Ta2O5 [C2/m], started as C2/m by r²SCAN (remark: doubtful: it includes the strain energy of another functional's geometry) => energy of formation -2.96 eV/atom; vs measured: Ta2O5 (phase not stated): formation enthalpy = -3.011 eV/atom (298 K)
Sr2TeO5 [#15] by LAK (remark: doubtful: it includes the strain energy of another functional's geometry) => energy of formation -2.41 eV/atom
Fe3Mn [#12], under biaxial strain of +2% in the (001) plane, other dimensions fixed by MEAM (force field) => energy relative to the unstrained cell 9.664 meV/atom, mean in-plane stress, positive in tension 6.161 GPa
InAgAu2 [#187], 0.5 GPa by LDA => volume 20.4 Å³/atom
Sn2SSe [Pmn21] by LDA => hole mass (harmonic mean over directions) 0.317 m_e
SnCoAg2 [#225] by LDA => net moment 0.24 μB/atom
WSe3 [#191] by PBE => elastic constant C33 153.0 GPa, elastic constant C44 12.87 GPa, Poisson's ratio (Hill average) 0.281, longitudinal speed of sound in a polycrystal 4.255 km/s, transverse speed of sound in a polycrystal 2.350 km/s, elastic Debye temperature 243.4 K
AlGaNAs [#26] by PBEsol => density 4.812 g/cm³, mean distance to the nearest neighbour 2.068 Å, lattice constant a 3.582 Å, lattice constant b 6.175 Å, lattice constant c 5.792 Å, mean distance from the As site to its 4 nearest neighbours 2.417 Å
VTiHf2O8 [#8] by SevenNet-0 (machine-learned potential) (remark: without LO-TO splitting) => top optical phonon 782 cm-1
HfO2 [Pca21], -1% uniaxial strain along [100] by PET-MAD-S 1.6 (machine-learned potential) => energy relative to the unstrained cell 1.165 meV/atom, uniaxial stress, positive in tension -3.336 GPa
VTi2AlO8 [#82] by PET-MAD-S 1.6 (machine-learned potential) => elastic constant C11 431.4 GPa, elastic constant C12 176.1 GPa, elastic constant C13 104.4 GPa, elastic constant C33 197.8 GPa, elastic constant C44 -32.65 GPa
P-WCu2S4, under biaxial strain of +3% in the (001) plane, other dimensions fixed by PET-OMAD-S+D3(BJ) (machine-learned potential) => energy relative to the unstrained cell 14.98 meV/atom, mean in-plane stress, positive in tension 3.833 GPa